compound  symmetry  theory  real permittivity ε′ at 633 nm  absorptive part ε2 of the complex permittivity for 633 nm light
Zr2Au3Al  #69  r²SCAN  -6.6  24